First-principles data

PBE0-D3(BJ) gives the gas-phase reaction Sr(C5Me5)2 + HF → Sr(C5Me5)F + C5Me5H (remark: not checked against measurements; the saddle lies below the separated products; the reactants first form a complex; the barrier from the reactants' complex may be much higher) a ΔH‡ (298 K), one step, relative to separated reactants of -56.3 kJ mol⁻¹ and an Eyring activation entropy of one step at 298 K and 1 bar, with separated reactants as reference of -144 J/(mol K).
r2SCAN-D4//ωB97X-D3(BJ) predicts that the gas-phase abstraction Rh(cod)Cp + OH → Rh(cyclo[CH2CH2CHCHCH2CHCHCH])Cp + H2O (cod: 1,5-cyclooctadiene) (remark: the same calculation in ωB97M-V missed its lab check on activation energies) has a doublet TS enthalpy relative to isolated reactants (T = 298 K) of -22.6 kJ mol⁻¹.
ωB97M-V//PBE0-D3(BJ) gives the gas-phase reaction Si(NCO)4 + HF → SiF(NCO)3 + HNCO (remark: not checked against measurements; the barrier from the reactants' complex may be much higher) a ΔH‡ (298 K), one step, relative to separated reactants of 89.7 kJ mol⁻¹, a ΔG‡ (298 K, 1 bar), one step, relative to separated reactants of 136 kJ mol⁻¹, a ΔG‡ (500 K, 1 bar), one step, relative to separated reactants of 167 kJ mol⁻¹ and a ΔG‡ (700 K, 1 bar), one step, relative to separated reactants of 198 kJ mol⁻¹.
ωB97M(2)//PBE0-D3(BJ) predicts that the gas-phase reaction Sn(OEt)2 → SnH(OEt) + MeCHO (remark: not checked against measurements; the saddle lies below the separated products) has a single-step enthalpy barrier at 298 K of 129.6 kJ mol⁻¹.
PW6B95-D3(BJ)//ωB97X-D3(BJ) gives the gas-phase silylation Mo((CH3)3CN)2(N(CH3)2)2 + SiH4 → Mo((CH3)3CN)2(N(CH3)2)(SiH3) + HN(CH3)2 (remark: not checked against measurements) a singlet TS enthalpy relative to isolated reactants (T = 298 K) of 120.8 kJ mol⁻¹.
PBE0-D3(BJ)//ωB97X-D3(BJ) gives the gas-phase conversion of SiF$_{4}$ to SiF$_{3}$NHNH$_{2}$ via protonolysis by N$_{2}$H$_{4}$ with release of HF (remark: the same calculation in ωB97M-V missed its lab check on activation energies) a singlet TS enthalpy relative to isolated reactants (T = 298 K) of 91.1 kJ mol⁻¹.
r2SCAN-D4//PBE0-D3(BJ) gives the gas-phase reaction BMe2(iPr) → BHMe2 + propene (remark: the same calculation in ωB97M-V missed its lab check) a single-step enthalpy barrier at 298 K of 126.0 kJ mol⁻¹.
PW6B95-D3(BJ)//ωB97X-D3(BJ) gives the gas-phase silylation SiH(N(CH3)2)3 + SiH4 → CH3N(CH3)SiH(SiH3)N(CH3)CH3 + HN(CH3)2 (remark: not checked against measurements) a singlet TS enthalpy relative to isolated reactants (T = 298 K) of 172.5 kJ mol⁻¹.
r2SCAN-D4//PBE0-D3(BJ) predicts that the gas-phase reaction Hf(N(CH3)2)3Cp → Hf(CH3NCH2)(N(CH3)2)Cp + HN(CH3)2 (remark: the same calculation in ωB97M-V missed its lab check on main-group barriers; the saddle lies below the separated products) has a single-step activation enthalpy at 298 K of 126.4 kJ mol⁻¹.
ωB97M(2)//PBE0-D3(BJ) gives the gas-phase reaction Se(NMe2)2 → SeH(NMe2) + MeN=CH2 (remark: not checked against measurements) a single-step enthalpy barrier at 298 K of 205.7 kJ mol⁻¹.
PBE0-D3(BJ) predicts that the gas-phase reaction ZnHI → Zn + HI (remark: not checked against measurements) has a single-step enthalpy barrier at 298 K of 245.3 kJ mol⁻¹ and an entropy of activation at 298 K and 1 bar (one step) of 19 J/(mol K).
PBE0-D3(BJ) gives the gas-phase reaction Si(iPr)4 → SiH(iPr)3 + propene (remark: not checked against measurements) a single-step enthalpy barrier at 298 K of 351.4 kJ mol⁻¹ and an entropy of activation at 298 K and 1 bar (one step) of 2 J/(mol K).
PBE0-D3(BJ) gives the gas-phase reaction ZnH(OEt) → ZnH2 + MeCHO (remark: not checked against measurements) a single-step enthalpy barrier at 298 K of 135.5 kJ mol⁻¹ and an entropy of activation at 298 K and 1 bar (one step) of -8 J/(mol K).
ωB97M-V//PBE0-D3(BJ) gives the gas-phase reaction SiHCl3 + HF → SiFCl3 + H2 (remark: not checked against measurements; the barrier from the reactants' complex may be much higher) a ΔH‡ (298 K), one step, relative to separated reactants of 137.7 kJ mol⁻¹, a ΔG‡ (298 K, 1 bar), one step, relative to separated reactants of 178 kJ mol⁻¹, a ΔG‡ (500 K, 1 bar), one step, relative to separated reactants of 206 kJ mol⁻¹ and a ΔG‡ (700 K, 1 bar), one step, relative to separated reactants of 234 kJ mol⁻¹.
CCSD(T)//PBE0-D3(BJ) gives the gas-phase reaction Y(tBu)3 → YH(tBu)2 + Me2C=CH2 (remark: not checked against measurements; the saddle lies below the separated products) a single-step enthalpy barrier at 298 K of 53.3 kJ mol⁻¹.
CCSD(T)//PBE0-D3(BJ) gives the gas-phase reaction TeEt2 + NH3 → TeEt(NH2) + C2H6 (remark: not checked against measurements; the barrier from the reactants' complex may be much higher) a ΔH‡ (298 K), one step, relative to separated reactants of 291.2 kJ mol⁻¹.
PW6B95-D3(BJ)//ωB97X-D3(BJ) predicts that the gas-phase ligand-exchange reaction SiF$_{4}$ + SiH$_{2}$Cl$_{2}$ → SiClF$_{3}$ + SiH$_{2}$ClF (remark: not checked against measurements) has a singlet TS enthalpy relative to isolated reactants (T = 298 K) of 144.1 kJ mol⁻¹.
r2SCAN-D4//ωB97X-D3(BJ) gives the gas-phase reaction RuO4 + HOSiH2OSiH2OH → RuO3(OSiH2OSiH2OH)(OH) (path: proton relay through the neighboring OH; second reactant: a molecular model of a pair of neighbouring silanols; surface modeled: silica) (remark: not checked against measurements; the direct proton transfer may be lower) a singlet TS enthalpy relative to isolated reactants (T = 298 K) of 96.6 kJ mol⁻¹.
PBE0-D3(BJ)//ωB97X-D3(BJ) predicts that the gas-phase silylation reaction TaF$_{5}$ + Si$_{2}$Cl$_{6}$ → Ta(SiCl$_{3}$)F$_{4}$ + SiCl$_{3}$F (remark: not checked against measurements) has a singlet TS enthalpy relative to isolated reactants (T = 298 K) of 123.2 kJ mol⁻¹.
r2SCAN-D4//ωB97X-D3(BJ) predicts that the gas-phase ligand exchange SiH3N(CH3)2 + AlH(CH3)2 → SiH4 + Al(N(CH3)2)(CH3)2 (remark: not checked against measurements) has a singlet TS enthalpy relative to isolated reactants (T = 298 K) of -56.4 kJ mol⁻¹.
RPBE//PBE0-D3(BJ) gives the gas-phase reaction SiH3CH2CHCH2 → CH3CHCH2 + SiH2 (remark: the same calculation in ωB97M-V missed its lab check on main-group barriers) a single-step activation enthalpy at 298 K of 244.2 kJ mol⁻¹.
PBE0-D3(BJ) predicts that the gas-phase reaction SeH(OiPr) → Se + iPrOH (remark: not checked against measurements; the products need a change of spin) has a single-step enthalpy barrier at 298 K of 160.3 kJ mol⁻¹ and an entropy of activation at 298 K and 1 bar (one step) of -3 J/(mol K).
ωB97M(2)//PBE0-D3(BJ) predicts that the gas-phase reaction Nb(OiPr)5 → NbH(OiPr)4 + Me2CO (remark: not checked against measurements; the saddle lies below the separated products) has a single-step enthalpy barrier at 298 K of 153.4 kJ mol⁻¹.
ωB97M(2)//PBE0-D3(BJ) predicts that the gas-phase reaction AsMe3 + H2O → AsMe2(OH) + CH4 (remark: not checked against measurements; the barrier from the reactants' complex may be much higher) has a ΔH‡ (298 K), one step, relative to separated reactants of 257.6 kJ mol⁻¹.